{"formula": "wurtzite AlN", "sg": "P63mc", "case": "vacancy of N next to interstitial H, charge -2, Cs symmetry, local vibrational mode: the 3rd highest of 3", "xc": "DFT-r2SCAN", "fraction of the mode's kinetic energy localized on the defect's H atom": 0.93, "inclination to the c axis of the motion of the hydrogen atom in the defect [°]": 21}
{"formula": "GaN", "case": "complex formed by a cadmium dopant on a gallium site and the beryllium interstitial, charge +1, C1 but nearly Cs symmetry, local vibrational mode: the 2nd highest of 7", "xc": "DFT-r2SCAN", "fraction of the mode's kinetic energy localized on the defect's Be atom": 0.56, "normalized kinetic energy distribution (KED) weight in the mode for a neighboring N atom 1.67 Å away from the defect's Be": 0.14, "normalized kinetic energy distribution (KED) weight in the mode for a neighboring N atom 1.68 Å away from the defect's Be": 0.13, "inclination to the c axis of the motion of the beryllium atom in the defect [°]": 90}
{"formula": "InP", "case": "complex formed by a beryllium dopant on an indium site and a magnesium dopant on an indium site, charge 0, Cs symmetry, local vibrational mode: the 4th highest of 11 found about its light atoms, mainly a stretch of P-Mg", "xc": "DFT-r2SCAN", "remark": "the defect has a further local mode, which wasn't calculated; further local modes may be missing", "fraction of the mode's kinetic energy localized on the defect's Mg atom": 0.45, "mode KE fraction on one P (2.50 Å from defect Mg)": 0.28, "fraction of the mode's kinetic energy on a P atom 2.47 Å from the defect's Mg atom (larger fraction of 2 such atoms)": 0.10, "mode KE fraction on one P at 2.47 Å from defect Mg (lower of 2 values)": 0.10, "vibration angle of the defect's Mg atom from a ⟨111⟩ direction [°]": 23}
{"formula": "bixbyite In2O3", "sg": "Ia-3", "case": "N on O's site next to a vacancy of In, charge 0, C1 symmetry, local vibrational mode: the highest of 2, mainly a stretch of O-N", "xc": "DFT-r2SCAN", "fraction of the mode's kinetic energy localized on the defect's N atom": 0.55, "normalized kinetic energy distribution (KED) weight in the mode for a neighboring O atom 1.25 Å away from the defect's N": 0.45, "vibration angle of the defect's N atom from a ⟨110⟩ direction [°]": 4}
{"formula": "baddeleyite-type HfO2", "case": "complex formed by a tungsten dopant on a hafnium site and the hydrogen interstitial, charge 0, C1 symmetry, local vibrational mode: the 3rd highest of 3, a bend or wag of H across its bond to W", "xc": "DFT-r2SCAN", "fraction of the mode's kinetic energy localized on the defect's H atom": 0.94}
{"formula": "3C-SiC", "sg": "F-43m, cubic", "case": "complex formed by carbon on the silicon site and an oxygen dopant on a carbon site, 3C polytype, charge +1, C3v symmetry, local vibrational mode: the highest of 2, mostly of atoms other than the defect's C and O, in a phonon gap", "xc": "DFT-r2SCAN", "maximum single-atom fractional contribution to the kinetic energy of the mode among the 3 carbon atoms 1.57 Å from the defect's carbon atom": 0.28, "2nd largest fractional contribution to the kinetic energy of the mode among the 3 carbon atoms 1.57 Å from the defect's carbon atom": 0.14, "fraction of the mode's kinetic energy on one C atom 1.57 Å from the defect C (3rd largest among 3 such atoms)": 0.10, "fraction of the mode's kinetic energy localized on the defect's C atom": 0.05, "kinetic energy fraction of the mode localized on a C atom near the defect": 0.02}
{"formula": "β-Ga2O3", "sg": "C2/m", "case": "Si on Ga's site next to Zn on Ga's site, charge +1, at a 4-fold site of Ga, C1 symmetry, local vibrational mode: the 4th highest of 4, mostly of atoms other than the defect's Si", "xc": "DFT-r2SCAN", "remark": "may lie within the host's longitudinal optical band", "normalized kinetic energy distribution (KED) weight in the mode for a neighboring O atom 1.67 Å away from the defect's Si": 0.43, "normalized kinetic energy distribution (KED) weight in the mode for a neighboring O atom 1.65 Å away from the defect's Si": 0.20, "normalized kinetic energy distribution (KED) weight in the mode for a neighboring O atom 1.66 Å away from the defect's Si": 0.10, "fraction of the mode's kinetic energy localized on the defect's Si atom": 0.07, "normalized kinetic energy distribution (KED) weight in the mode for a neighboring O atom 1.62 Å away from the defect's Si": 0.07}
{"formula": "hexagonal La2O3", "sg": "P-3m1, trigonal", "case": "complex formed by an aluminum dopant on a lanthanum site and a strontium dopant on a lanthanum site, charge -1, C1 but nearly Cs symmetry, local vibrational mode: the 4th highest of 4", "xc": "DFT-r2SCAN", "fraction of the mode's kinetic energy localized on the defect's Al atom": 0.30, "KE(O)/KE(mode) for O at 1.80 Å from defect Al (maximum over 3 such atoms)": 0.21, "mode kinetic energy fraction on O at 1.80 Å from the defect Al atom (2nd highest value among 3 such neighbors)": 0.17, "fraction of the mode's kinetic energy on an O atom 1.80 Å from the defect's Al (3rd largest fraction among 3 such atoms)": 0.14, "normalized kinetic energy distribution (KED) weight in the mode for a neighboring O atom 1.79 Å away from the defect's Al": 0.07, "inclination to the c axis of the motion of the aluminum atom in the defect [°]": 14}
{"formula": "HfZrO4", "sg": "Pc, monoclinic", "case": "complex formed by an aluminum dopant on a hafnium site and a carbon dopant on an oxygen site, polar orthorhombic phase, Hf and Zr in alternate (001) planes, charge +3, at a 3-fold site of O, C1 symmetry, local vibrational mode: the 3rd highest of 3", "xc": "DFT-r2SCAN", "remark": "may lie within the host's longitudinal optical band", "normalized kinetic energy distribution (KED) weight in the mode for a neighboring O atom 1.30 Å away from the defect's C": 0.38, "normalized kinetic energy distribution (KED) weight in the mode for a neighboring O atom 1.29 Å away from the defect's C": 0.36, "fraction of the mode's kinetic energy localized on the defect's C atom": 0.18, "fraction of the mode's kinetic energy localized on the defect's Al atom": 0.05}
{"formula": "baddeleyite (ZrO2)", "case": "complex formed by an aluminum dopant on a zirconium site and a carbon dopant on an oxygen site, charge +1, at a 3-fold site of O, C1 symmetry, local vibrational mode: the only one, an asymmetric O-C-Al stretch", "xc": "DFT-r2SCAN", "fraction of the mode's kinetic energy localized on the defect's C atom": 0.68, "normalized kinetic energy distribution (KED) weight in the mode for a neighboring O atom 1.43 Å away from the defect's C": 0.20, "fraction of the mode's kinetic energy localized on the defect's Al atom": 0.06, "normalized kinetic energy distribution (KED) weight in the mode for a neighboring O atom 1.49 Å away from the defect's C": 0.06}
{"formula": "CdTe", "case": "complex formed by the hydrogen interstitial and the hydrogen interstitial, charge 0, D2d symmetry, local vibrational mode: the 3rd highest of 5, mainly a rattling of the whole H2 molecule", "xc": "DFT-r2SCAN", "KE(H)/KE(mode) for one of the defect's two H atoms": 0.50, "fraction of the mode's kinetic energy on the other of the two defect H atoms": 0.50, "angle of the mode eigenvector to a ⟨100⟩ axis at the second of the defect's two hydrogen atoms [°]": 3}
{"formula": "cubic C", "sg": "Fd-3m, cubic", "case": "nitrogen interstitial, charge -1, C2v symmetry, local vibrational mode: the 2nd highest of 2", "xc": "DFT-r2SCAN", "fraction of the mode's kinetic energy localized on the defect's N atom": 0.54, "mode KE fraction on one C (1.37 Å from defect N)": 0.21, "mode KE fraction on one C (1.38 Å from defect N)": 0.21, "vibration angle of the defect's N atom from a ⟨110⟩ direction [°]": 0}
{"formula": "alpha-Al2O3", "sg": "R-3c", "case": "Hf on Al's site next to interstitial O, charge -1, C1 symmetry, local vibrational mode: the highest of 3", "xc": "DFT-r2SCAN", "fraction of the mode's kinetic energy localized on the defect's O atom": 0.36, "mode kinetic energy fraction on O at 2.14 Å from the defect's O": 0.26, "mode kinetic energy fraction on O at 2.16 Å from the defect's O": 0.22, "kinetic energy fraction of the mode localized on an O atom near the defect": 0.07, "inclination to the c axis of the motion of the oxygen atom in the defect [°]": 19}
{"formula": "2H-WSe2", "case": "complex formed by a rhenium dopant on a tungsten site and the hydrogen interstitial, 2H polytype, at the measured lattice, charge +1, C2v symmetry, local vibrational mode: the 3rd highest of 3", "xc": "DFT-r2SCAN", "fraction of the mode's kinetic energy localized on the defect's H atom": 0.99, "inclination to the c axis of the motion of the hydrogen atom in the defect [°]": 0}
{"formula": "CuAu-I ordered InGaAs2", "case": "silicon dopant on a gallium site, In and Ga in alternate (001) planes (the real alloy is mostly random), charge +1, D2d symmetry, local vibrational mode: the 2nd highest of 2", "xc": "DFT-r2SCAN", "fraction of the mode's kinetic energy localized on the defect's Si atom": 0.81, "KE(As)/KE(mode) for As at 2.41 Å from defect Si (maximum over 4 such atoms)": 0.04, "mode kinetic energy fraction on As at 2.41 Å from the defect Si atom (2nd highest value among 4 such neighbors)": 0.04, "fraction of the mode's kinetic energy on an As atom 2.41 Å from the defect's Si (3rd largest fraction among 4 such atoms)": 0.04, "fraction of the mode's kinetic energy on one As atom 2.41 Å from the defect Si (4th largest among 4 such As atoms)": 0.04, "inclination to the c axis of the motion of the silicon atom in the defect [°]": 2}
{"formula": "InGaZnO4", "sg": "P2/m", "case": "Al on Ga's site next to interstitial O, Ga and Zn ordered in rows, charge -2, C1 symmetry, local vibrational mode: the 2nd highest of 3 found about its light atoms", "xc": "DFT-r2SCAN", "remark": "the structure may be metastable in r2SCAN; may lie within the host's longitudinal optical band", "normalized kinetic energy distribution (KED) weight in the mode for a neighboring O atom 1.80 Å away from the defect's Al": 0.28, "fraction of the mode's kinetic energy localized on the defect's Al atom": 0.22, "normalized kinetic energy distribution (KED) weight in the mode for a neighboring O atom 1.82 Å away from the defect's Al": 0.10}
{"formula": "GaP", "case": "complex formed by a silicon dopant on a gallium site and a zinc dopant on a gallium site, charge 0, Cs symmetry, local vibrational mode: the 3rd highest of 3", "xc": "DFT-r2SCAN", "fraction of the mode's kinetic energy localized on the defect's Si atom": 0.54, "fraction of the mode's kinetic energy on a P atom 2.29 Å from the defect's Si atom (larger fraction of 2 such atoms)": 0.19, "mode KE fraction on one P at 2.29 Å from defect Si (lower of 2 values)": 0.19, "vibration angle of the defect's Si atom from a ⟨110⟩ direction [°]": 1}
{"formula": "cubic Y2O3", "sg": "Ia-3, cubic", "case": "complex formed by a nitrogen dopant on an oxygen site and an oxygen monovacancy, charge 0, C1 symmetry, local vibrational mode: the only one, mainly a stretch of Y-N", "xc": "DFT-r2SCAN", "remark": "may lie within the host's longitudinal optical band", "fraction of the mode's kinetic energy localized on the defect's N atom": 0.66, "mode KE fraction on one Y (2.20 Å from defect N)": 0.02, "vibration angle of the defect's N atom from a ⟨111⟩ direction [°]": 4}
{"formula": "ZnO", "case": "complex formed by a silver dopant on a zinc site and an aluminum dopant on a zinc site, charge 0, C1 symmetry, local vibrational mode: the 6th highest of 8, in a phonon gap", "xc": "DFT-r2SCAN", "fraction of the mode's kinetic energy localized on the defect's Al atom": 0.27, "proportion of the vibrational mode's kinetic energy carried by an O neighbour 1.79 Å away from the Al of the defect (greater share of 2 such neighbours)": 0.11, "normalized kinetic energy distribution (KED) weight in the mode for a neighboring O atom 1.75 Å away from the defect's Al": 0.09, "fraction of the mode's kinetic energy on an O atom 1.79 Å from the defect's Al (smaller fraction of 2 such atoms)": 0.07, "normalized kinetic energy distribution (KED) weight in the mode for a neighboring O atom 1.80 Å away from the defect's Al": 0.06, "kinetic energy fraction of the mode localized on a Zn atom near the defect": 0.06}
{"formula": "zinc blende SiGe", "case": "complex formed by a boron dopant on a germanium site and the oxygen interstitial, an ordered alloy, charge -1, Cs symmetry, local vibrational mode: the 9th highest of 11, in a phonon gap", "xc": "DFT-r2SCAN", "fraction of the mode's kinetic energy localized on the defect's O atom": 0.02}
{"formula": "zinc-blende GaAs", "sg": "F-43m", "case": "Mg on Ga's site next to N on As's site, charge -1, C3v symmetry, local vibrational mode: the highest of 3, 2-fold degenerate", "xc": "DFT-r2SCAN", "fraction of the mode's kinetic energy localized on the defect's N atom": 0.94}